{"formula": "cleavage of CH4* into CH3* and H* on Ir(211) with 8.2 CH3 per nm² preadsorbed", "case": "1.09 nm² cell", "xc": "RPBE//rev-vdW-DF2", "remark": "the barrier may be too high, as the path starts above the reactants' lowest state", "forward activation barrier from the adsorbed reactant [eV]": 2.10, "reverse activation barrier from the separately adsorbed products [eV]": 0.49, "Ea,app (from the gas-phase reactant) [eV]": 2.17, "ΔETS relative to the clean surface (gas-phase reference for both) [eV]": 1.69}
{"formula": "transfer of one oxygen atom from HCOOH* to the surface, leaving CHOH*, on Ru(10-15) initially covered with 1.8 Cp rings/nm²", "case": "1.69 nm² cell", "xc": "r2SCAN+rVV10//rev-vdW-DF2", "remark": "the same calculation in rev-vdW-DF2 missed its lab check on clean surfaces' barriers", "forward activation barrier from the adsorbed reactant [eV]": 0.83, "reverse activation barrier from the separately adsorbed products [eV]": 1.75}
{"formula": "the reaction Rh(acac)(CO)2* → Rh(CO)2* + acac* on Rh(111) precovered with 5.1 C2H5 per nm²", "case": "1.57 nm² cell, acac: acetylacetonate", "xc": "rev-vdW-DF2", "remark": "this method missed its lab check on clean surfaces' barriers; the barrier may be too high, as the path starts above the reactants' lowest state; a lower path may have been missed", "forward activation barrier from the adsorbed reactant [eV]": 2.28, "Ea,app (from the gas-phase reactant) [eV]": 0.62}
{"formula": "reaction Al(EtCp)* → Al* + (EtCp)* on Al-terminated NiAl(100)", "xc": "RPBE//rev-vdW-DF2", "remark": "an adsorbate's ring lies on the surface, and has nearly left its metal; the barrier may be far too high, as the path may not begin at the reactant's lowest pose", "forward activation barrier from the adsorbed reactant [eV]": 0.02}
{"formula": "CH3CH2I* → CH3CHI* + H* on Mo(110) precovered with 1.8 CH2CHCHCH2/nm²", "case": "1.12 nm² cell", "xc": "rev-vdW-DF2", "remark": "this method missed its lab check on clean surfaces' barriers; the layer has a lower arrangement that the search missed; only an estimate, as no saddle converged; a reactant or product has no intact minimum; further bonds break past the saddle", "forward activation barrier from the adsorbed reactant [eV]": 0.21}
{"formula": "reaction AlH(CH3)2* → Al(CH3)2* + H* on Al-terminated RuAl(100) precovered with 1.9 dmbd per nm²", "case": "1.61 nm² cell, dmbd: 2,3-dimethylbutadiene", "xc": "r2SCAN+rVV10//rev-vdW-DF2", "remark": "the same calculation in rev-vdW-DF2 missed its lab check on clean surfaces' barriers", "forward activation barrier from the adsorbed reactant [eV]": 1.33, "Ea,app (from the gas-phase reactant) [eV]": -0.69}